DFT results

formula & system & functional & remark & log10 uptake rate on Cu(111) minus log10 uptake rate on SiOCH at 150 °C & log10 uptake rate on Cu(111) minus log10 uptake rate on SiOCH at 250 °C & log10 uptake rate on Cu(111) minus log10 uptake rate on SiOCH at 350 °C \\
\hline
bare Cu(111) versus methylated amorphous SiO2 (a model of SiOCH), with 2.8 Si-CH3 and 1.4 OH per nm² & initial uptake of bis(cyclopentadienyl)cobalt after the inhibitor bis(dimethylamino)dimethylsilane (100 Pa; a layer with a one-molecule gap in each cell wherever it stays, which leaves SiOCH with none), precursor at 10 Pa & transition-state theory on rev-vdW-DF2//r²SCAN+rVV10 (no better than guessing on published processes) & this method missed its lab check on sticking probabilities; first steps on ideal surfaces, not a film's selectivity; one patch of a glass that a learned potential made; the slab may have a lower form; this approach missed its lab check on selectivity; uptake on Cu(111) may be too high & 10.5 & 7.4 & 5.4 \\